compound, symmetry, system, theory, remark, A_iso(¹³C) [MHz], axial component b of the carbon-13 hyperfine tensor (A∥ = a + 2b) [MHz], spin density integrated over the atom's Voronoi cell [electrons]
4H-silicon carbide, P6_3mc, "Os at the Si position, 4H polytype, charge +2, spin 1, on the quasi-cubic site of Si, about C3v symmetry, nucleus: C with 4 Si at 1.87 to 1.90 Å, 3.64 Å from the atom with the most spin, mean of 6 alike", PBEsol on HSE06 geometries, -, 1.23, 0.62, 0.008
carbon (C), Fd-3m, "O-vacancy complex, charge +1, spin 1/2, about Cs symmetry, nucleus: C with 3 C at 1.49 to 1.51 Å, with the most spin, mean of 2 alike", DD-PBE0 on HSE06 geometries, may be spin-contaminated, 189, 59.3, 0.561